First-principles data

Formula & Space group & Method & Remark & Calculated bandgap energy [eV] & lab value \\
\hline
Li4CrPaO6 & C2 & hybrid DFT (HSE06) & - & 4.7 & - \\
Na2Ba(SeO3)2 & P-1 & hybrid DFT (HSE06) & - & 5.7 & - \\
Tb2CuB8O16 & P21/c & hybrid DFT (HSE06) & 4f levels left out & 4.6 & - \\
HgCd3Te4 & P-4m2 & hybrid DFT (HSE06) & - & 1.1 & Cd0.75Hg0.25Te (alloy, F-43m): optical gap 1.15 eV (film, electrodeposited as x = 0.72, annealed at 300 C with Hg loss, optical absorption) \\